Simulation summary

Q: What does r2SCAN give for monoclinic Cl2Nb2O7Pr2 (C2/m)?
A: The volume is 14.9 Å³ per atom.

Task: estimate the r2SCAN+U result for BaMn2Fe4O11 (Cc).
Answer: volume 10.9 Å³ per atom

Q: What does r2SCAN give for tetragonal B2Co2Er (I4/mmm)?
A: The volume is 11.4 Å³ per atom.

Q: What does r2SCAN give for hexagonal Ga3Ir2RhTi3 (P-62m)?
A: The volume is 14.9 Å³ per atom.